Simulation summary

compound; system; functional; remark; transition-state energy (relative to the separated reactants) [eV]; activation barrier (from the adsorbed state) [eV]
methylated amorphous SiO2 (a model of SiOCH), with 2.8 Si-CH3 and 1.4 OH per nm²; "reaction [C7H5O2]* + Ru(EtCp)2 → EtCp* + [C7H5O2]Ru(EtCp) (Ru(EtCp)2 = bis(ethylcyclopentadienyl)ruthenium) at a full inhibitor layer of benzoic acid (bound by PhCOOH + OH* → C7H5O2* + H2O; 0.7 per nm²), 1.45 nm² cell"; rev-vdW-DF2//r2SCAN+rVV10; "not checked against measurements; a higher saddle may lie on the way; from a constrained structure, not a true saddle; one patch of a glass that a learned potential made; the slab may have a lower form"; 3.25; 4.00